Simulation summary

* lone N ad-atom on Ru(0001): r²SCAN+rVV10 (remark: not checked against measurements) energy change on adsorbing an isolated atom on the surface (negative if bound) -6.136 eV
* non-crystalline Ta2O5, reaction Ta-O + HF → Ta-F + H-O of one molecule with one Ta-O bond, at one 1.84 Å bond picked as typical, with the attacked Ta bonded to 6 O, and the leaving O to 2 Ta at an angle of 145° to the bond: PBE0-D3(BJ) on r²SCAN+rVV10 geometries (remark: not checked against measurements; a learned potential made the glass; the search is unsure in glasses with a metal) energy of the unreacted molecule adjacent to the bond vs. the isolated molecule and guest-free glass 0.04 eV
* an O vacancy near the interface of SiO2 on GaN(1-100), 3.5 Å into the amorphous SiO2 from interface 2, at a site bonded to 2 Si, Fermi level at the VBM of GaN, against O2 molecules: HISS (remark: one site in one model; not checked against measurements) formation energy, charge state +2 1.33 eV, formation energy, charge state +1 4.34 eV, formation energy, charge state 0 6.47 eV
* random-alloy hcp Ru0.75Re0.25 with its (0001) plane slipped by half of 1/3[1-100], without segregation: r²SCAN (remark: rough) expansion normal to the fault plane 0.11 angstrom
* (101)-oriented alpha-cristobalite SiO2 with 4.9 Q3 Si-OH surface sites per nm², band of the O-H stretch of weakly hydrogen-bonded OH bonded to Si (the higher in wavenumber of 2 such; one mode per cell) at the reacting site after the step Hf-O-H* + ZrCl4 → Hf-O-ZrCl3* + HCl (earlier: HfCl4 binds at O-H and loses Cl as HCl, then H2O replaces the grafted group's Cl with OH, releasing HCl (three times)), 1.6 nm² cell: PBEsol (remark: not checked against measurements; the product may have lower forms) out-of-plane IR intensity per cell 220 km/mol
* W(110) (clean surface), reaction Hf(MeCp)2Me(OMe) → C14H19HfO* + H* (by C-H scission; Hf(MeCp)2Me(OMe) = methoxo(methyl)bis(methylcyclopentadienyl)hafnium) at a full inhibitor layer of pyridine (bound by pyridine → C5H4N* + ½ H2; 4.7 per nm²), 1.48 nm² cell: r²SCAN+rVV10 (remark: the inhibitors move aside, over an unknown barrier) partial charge of the reacting W atom at the transition state from Bader analysis 0.09 e, partial charge of the reacting C atom at the transition state from Bader analysis -0.08 e, partial charge of the reacting H atom at the transition state from Bader analysis -0.24 e
* ZrO2 in the monoclinic P21/c phase, clamped to the polar phase's (001) plane at +2% biaxial strain, in its own lowest orientation: PBEsol (remark: not checked against measurements) computed band gap 3.65 eV
* amorphous InGaZnO4 (a-InGaZnO4), In atom (bonded to 6 O at 2.07 to 2.38 Å), defect-free, quenched sample 8: HSE06 on r²SCAN geometries (remark: such values missed their lab check, which had only other elements; a learned potential made the glass) ¹¹⁵In C_Q -261 MHz